Within RPBE on r²SCAN geometries, nickel diffusion by exchange with a vacancy in cobalt disilicide (CoSi2) [Fm-3m] (Ni substituting for Si together with an Si vacancy as the initial state, whose lowest-energy solute-vacancy complex places Ni on an Co site) (remark: not checked against measurements; an upper bound; a lower path may be missing; activation energies built on it missed their lab check) is found to have an activation energy for migration in three dimensions of 1.67 eV and a maximum saddle-point energy of the dopant-moving jumps, with the lowest dopant–vacancy pair as zero of 1.19 eV.
One impact of a neutral 50 eV Ar atom on free sheet of graphene (incident at 75° from the normal, on a line that passes 1.77 Å from C at the top and 1.39 Å from C at the top, slab at 0 K, depths below the host's highest atom, negative above it) was studied in r²SCAN molecular dynamics (remark: one trajectory, not a mean), where its potential energy gained by the system at time 154 fs equals 1.99 eV.
Within HSE06 on r²SCAN+rVV10 geometries, (Be, Ti)-codoped AlN in the rocksalt structure (25% and 25% of cation sites, respectively) (zero external stress, random alloy modelled by one Al24Be12Ti12N48 SQS) (remark: the same calculation in r2SCAN+rVV10 missed its lab check) is found to have a relative energy with respect to the wurtzite phase of 202.0 meV per formula unit.
Within r²SCAN molecular dynamics, one impact of a neutral 25 eV He atom on fluorinated monoclinic HfO2(-111) with 18.3 × 10¹⁴ F atoms/cm² (incident at 0° to the surface normal, trajectory 1.14 Å from F (height 1.0 Å above the top) and 1.30 Å from Hf (depth 0.5 Å below the top), 0 K slab, snapshot at peak projectile force) (remark: one trajectory, not a mean) is found to have a force acting on the projectile of 27.3 eV/Å and an instantaneous distance of the projectile from the nearest hafnium atom of 1.28 Å.
Within r²SCAN ΔSCF on r²SCAN+rVV10 geometries, a C atom (bonded to 3 H and O; one of 2 alike) of intact adsorbed SiMe2(OMe)2 on pristine Cu(111) (surface coverage 1.14 nm⁻²) (remark: not checked against measurements; the hole is probably overscreened in this small cell) is found to have a core-level C 1s binding-energy shift (relative to C bonded to 3 H and O in gaseous SiMe2(OMe)2, after adding the adsorbate-free surface's work function) of -0.57 eV and a final-state (screening) part of the C 1s shift (relative to C bonded to 3 H and O in gaseous SiMe2(OMe)2, after adding the adsorbate-free surface's work function) of -2.22 eV.
a dangling bond on Si back-bonded to one Ge, one O and one Si near the interface between SiO2 and Si0.5Ge0.5(001) strained to the Si lattice (0.7 Å into the Si0.5Ge0.5 from interface 2, total charge 0, reaction: Si-H → H in one of that atom's back bonds) was studied in RPBE + transition-state theory with a kT/h prefactor (remark: one path at one site in one model; the same calculation in HSE06 missed its lab check), where its common logarithm of the forward rate coefficient in s⁻¹, with zero-point correction, at 125 °C equals -8.0 and its common logarithm of the forward rate coefficient in s⁻¹, with zero-point correction, at 400 °C equals 0.8.
Within DLPNO-CCSD(T)/CBS//B3LYP-D4 plus ωB97M-V/SMD solvation, the reaction in water of the HF2⁻ anion with the silicon nitride model compound SiF3-N(SiH3)2 to break the Si–N bond (no additional explicit H2O molecules, 1 mol/L etchant, associative route) (remark: this method missed its lab check; no saddle was found, so a constrained structure stands in for it; in ωB97M-V/SMD it lies below a neighboring minimum, so is no barrier from that side; with so few waters the separated reactants lie too high, so the etchant seems too reactive) is found to have a Gibbs energy of activation Δ‡G for TS1 measured from the isolated reactants (formation of the Si-F bond, 25 °C) of 27.5 kJ/mol.
The band of the rock of NH2 bonded to Al (6 modes per cell) at the reacting site before the step N-H* + HfCl4 → N-HfCl3* + HCl on NH2/H-terminated AlN(10-10) (one NH2 on each surface Al, one H on each surface N) (simulation cell of 0.9 nm²) was studied in PBEsol (remark: not checked against measurements), where its IR band intensity per simulation cell (electric field along the surface normal) equals 91 km/mol.